{"formula": "ordered Hf0.5Ti0.5Se2", "sg": "P2_1", "xc": "r2SCAN", "hole mass (harmonic mean over directions) [m_e]": 0.318, "highest zone-centre vibration of the computed cell [cm⁻¹]": 266.6, "energy of mixing from HfSe2 and TiSe2 in the P21/c structure [meV/atom]": 12.29}
{"formula": "Au5Mg", "sg": "P-62m", "xc": "PBEsol", "volume [Å³ per atom]": 17}
{"formula": "HgZn2STe2", "sg": "Imm2", "xc": "r2SCAN", "lowest optical phonon at the zone centre (negative if imaginary) [cm⁻¹]": 26.38}
{"formula": "Ni2CuFe3Ge2", "sg": "Fmmm", "xc": "HSE06", "remark": "doubtful", "energy of formation [eV per atom]": -0.1}
{"formula": "CoK2O2F", "sg": "P-3m1", "xc": "LDA", "remark": "doubtful", "mean electron mass [electron masses]": 3.68}
{"formula": "ordered Mg0.2Zn0.8Se", "sg": "I-4m2", "case": "-1.5% biaxial strain parallel to (001)", "xc": "HSE06", "calculated smallest direct gap [eV]": 2.631}
{"formula": "InCs2Br5", "sg": "P4/mmm", "xc": "PBEsol+D3(BJ)", "volume [Å³ per atom]": 37}
{"formula": "Zn3Hg2CdS6", "sg": "P3m1", "xc": "Stillinger-Weber (force field)", "bulk modulus [GPa]": 83}
{"formula": "TiZr2Al", "sg": "P4/mmm", "case": "lattice fixed to that of MgZr2Ti", "xc": "r2SCAN", "mean distance to the nearest neighbour [Å]": 3.038, "mean distance from the Al site to its 12 nearest neighbours [Å]": 3.141}
{"formula": "Sc2GeSe", "sg": "R-3m", "xc": "r2SCAN", "resistivity times mean free path, ρλ (in the basal plane) [10⁻¹⁶ Ω m²]": 45.24, "resistivity times mean free path, ρλ (along c) [10⁻¹⁶ Ω m²]": 52.19}
{"formula": "InMgBa4", "sg": "P4/mmm", "xc": "r2SCAN", "remark": "doubtful", "density of states within about 0.2 eV of the Fermi level [states/eV per atom]": 0.763}
{"formula": "InAu2Mg3", "sg": "P4/mmm", "xc": "OFR2", "energy of formation [eV per atom]": -0.4}
{"formula": "ZnIrFeHf", "sg": "F-43m", "xc": "MS-B86bl", "net moment [μB per atom]": 0.2}
{"formula": "ScLaSbTe", "sg": "R3m", "xc": "PBEsol", "energy of formation [eV per atom]": -1.3}
{"formula": "Hf2InN", "sg": "P63/mmc", "case": "+1% biaxial strain in the (11-20) plane", "xc": "PET-MAD-S 1.6 (machine-learned potential)", "volume [Å³ per atom]": 17}
{"formula": "Te2Se", "sg": "P63mc", "case": "+3% uniaxial strain along [1-100]", "xc": "rVV10", "energy relative to the unstrained cell [meV/atom]": 3.680, "uniaxial stress, positive in tension [GPa]": 1.238}
{"formula": "In2NP", "sg": "Pmc21", "xc": "r²SCAN+SOC", "calculated band gap [eV]": 0.0}
{"formula": "Mg4Zn3O7", "sg": "I4/mmm", "case": "-1.5% biaxial strain in the (001) plane", "xc": "HSE06", "calculated smallest direct gap [eV]": 4.590}
{"formula": "Sr2Zn3Al4Si", "sg": "P-4m2", "xc": "PBEsol", "remark": "without LO-TO splitting", "top optical phonon [cm⁻¹]": 334}
{"formula": "CaCrMnP2", "sg": "I-4m2", "case": "+1.5% biaxial strain in the (100) plane", "xc": "r2SCAN", "remark": "doubtful", "energy relative to the unstrained cell [meV/atom]": 3.077, "mean in-plane stress, positive in tension [GPa]": 2.031}
{"formula": "ZnPtSi", "sg": "F-43m", "xc": "SG4", "elastic constant C44 [GPa]": 15.04, "Poisson's ratio (Hill average)": 0.462, "longitudinal speed of sound in a polycrystal [km/s]": 4.178, "transverse speed of sound in a polycrystal [km/s]": 1.115, "elastic Debye temperature [K]": 150.0}
{"formula": "Zr2Ta2CoIrSi4", "sg": "C222", "xc": "PBEsol", "remark": "without LO-TO splitting", "top optical phonon [cm⁻¹]": 528}
{"formula": "SnNi6Ta", "sg": "P4/mmm", "xc": "HSE06", "density of states within about 0.2 eV of the Fermi level [states/eV per atom]": 0.420, "shear modulus (Hill average) [GPa]": 93.30, "Young's modulus (Hill average) [GPa]": 243.0, "elastic constant C11 [GPa]": 302.4, "elastic constant C12 [GPa]": 158.0, "elastic constant C13 [GPa]": 158.7}
{"formula": "AlLa2SrC", "sg": "P4/mmm", "case": "lattice fixed to that of SrLa2AlO", "xc": "PBEsol", "resistivity times mean free path, ρλ (along c) [10⁻¹⁶ Ω m²]": 16.51}